Task: estimate the DFT (r2SCAN) result for Ag2V2O7 (space group C2/m).
Answer: density 4.41 g/cm³, energy above competing phases 59 meV/atom and cohesive energy 4.81 eV/atom